Within transition-state theory on r2SCAN+rVV10, the reaction CoCp(CO)2 → C7H4CoO2* + H* (by C-H scission; CoCp(CO)2 = dicarbonyl(cyclopentadienyl)cobalt) on bare Ru(0001) (1.01 nm² cell, gas at 10 Pa) (remark: this method missed its lab check on sticking probabilities; a lower path may exist; with estimated vibrations) is found to have a log10 of the frequency factor for reaction of the adsorbed molecule in s⁻¹ at 250 °C of 13.9 and a base-10 logarithm of the unimolecular rate constant from the adsorbed state in s⁻¹ at 250 °C of 7.8.